Simulation summary

Task: estimate the LAK on r2SCAN geometries result for an O atom (bonded to 1 In, 1 Ga and 2 Zn; 2.76 Å from the defect) at an O vacancy (charge +2; the missing O was bonded to 1 In, 1 Ga and 2 Zn; nearest metals Zn at 2.1 Å, Zn at 2.3 Å, In at 2.5 Å, Zn at 3.0 Å and Ga at 3.1 Å) in amorphous InGaZnO4 (cooled at 3 K/ps) (remark: such values missed their lab check; a learned potential made the glass; includes a lasting rearrangement of the glass).
Answer: nuclear quadrupole coupling constant C_Q of ¹⁷O -2.16 MHz

Task: estimate the transition-state theory on rev-vdW-DF2//r2SCAN+rVV10 result for the reaction O-H* + HfCp(NMe2)3 → O-Hf(C5H5)(NMe2)2* + HNMe2 (HfCp(NMe2)3 = (cyclopentadienyl)tris(dimethylamido)hafnium) at a full inhibitor layer of butylphosphonic acid (bound by BuPO3H2 + OH* → PC4H10O3* + H2O; 3.4 per nm²), less one molecule per cell, on a-SiO2 (4.1 OH/nm²) (1.45 nm² supercell, gas pressure 10 Pa) (remark: not checked against measurements; a spectator ligand has slipped on or left its metal; one patch of a glass that a learned potential made; the slab has a lower form; with estimated vibrations).
Answer: log10 of the net turnover frequency in s⁻¹ at 150 °C, neglecting competing reactions -11.5, log10 of the net turnover frequency in s⁻¹ at 250 °C, neglecting competing reactions -10.3 and log10 of the net turnover frequency in s⁻¹ at 350 °C, neglecting competing reactions -9.4

Q: What does PBEsol at r2SCAN's lattice give for the silicon-lutetium pair (Si_Hf–Lu_Hf) in m-HfO2 (q = -1, point group C1)?
A: The ⟨d(Si–O)⟩ over 3 O neighbors of the defect Si is 1.674 Å.

Q: What does harmonic transition-state theory on RPBE//rev-vdW-DF2 give for the reaction SiH2Br* → SiHBr* + H* on Mo(321) (remark: the saddle has no imaginary mode on a rigid slab)?
A: The log10 of the forward rate coefficient in s⁻¹ at 200 °C is 12.4, the log10 of the forward rate coefficient in s⁻¹ at 300 °C is 12.4, the log10 of the forward rate coefficient in s⁻¹ at 400 °C is 12.4 and the log10 of the reverse reaction rate per site in s⁻¹ at unit coverages and 300 °C is 5.3.